DFT results

transition-state theory on optB88-vdW//r2SCAN+rVV10 (no better than guessing on published processes) gives the initial uptake of HfCl4 after the inhibitor dichlorodimethylsilane (100 Pa; a layer with a one-molecule gap in each cell wherever it stays) on bare W(110) surface versus an amorphous Si3N4 surface with 4.3 NH2 per nm² and 4.3 NH per nm² (p_precursor = 10 Pa) (remark: r2SCAN+rVV10 missed its lab check on sticking probabilities; first steps on ideal surfaces, not a film's selectivity; one patch of a glass that a learned potential made; the slab has a lower form; this approach missed its lab check on selectivity; uptake on Si3N4 is rough; uptake on W(110) may be too high) a lg of the substrate-to-substrate uptake rate ratio, W(110) divided by Si3N4, T = 150 °C of 0.0 and a lg of the substrate-to-substrate uptake rate ratio, W(110) divided by Si3N4, T = 350 °C of 1.7.